Calculated properties

formula; symmetry; case; method; bulk modulus K [GPa]; expt.
rutile NiF2; -; -; DFT-r2SCAN; 130; bulk modulus 120.7 GPa (adiabatic)
Mo3Pd; Pm-3m; -; DFT-PBEsol; 268; -
Ag3Sb; Pm-3m; -; DFT-PBE; 79; -
bcc Nb; -; -; DFT-PBE; 173; bulk modulus 168 GPa (bcc, 293 K, adiabatic)
Mg3GaP; Pm-3m; -; DFT-PBEsol; 45; -
BaCd2Sb2; P-3m1; on the lattice of BaCd2As2; DFT-PBE; 72; -
Sr2LuNbO6; P4/mmm; -; SevenNet-l3i5 (machine-learned potential); 143; -
MgHg3Zn2Te6; P3m1; -; PET-OMat-S (machine-learned potential); 36; -
Sn2GePb; I212121; -; PET-OMat-S (machine-learned potential); 35; -
Mo3Ni; Pm-3m; -; PET-OMat-S (machine-learned potential); 219; -
Al; Fm-3m; started as R-3m; optB88-vdW; 68; bulk modulus 75 GPa (293 K)
Al3Co; Pm-3m; -; DFT-PBEsol; 137; -